formula, space group, system, functional, calculated band gap [eV]
Sr₃ZrTi₂O₉, P4/mmm, -, PBE0, 3.9
CaCdCl₄, -, 2D slab, DFT-PBEsol, 4.0